Simulation summary

When W on Hf's site next to a vacancy of O in monoclinic HfO2 (P21/c) (charge -2, spin 1, on the O site with 3 Hf at a mean 2.08 Å, about C1 symmetry, nucleus: Hf with 6 O at 2.06 to 2.38 Å and 1 W at 2.75 Å, 2.75 Å from the atom with the most spin) is calculated with r2SCAN on HSE06 geometries (remark: hardly checked against measurements for such a metal; the ground state is unsure; the isotropic part lacks core polarization), the ¹⁷⁷Hf isotropic hyperfine parameter a$_{iso}$ is -22.8 MHz and the axial part (A∥ − A$_{iso}$)/2 of the ¹⁷⁷Hf hyperfine tensor is -0.80 MHz.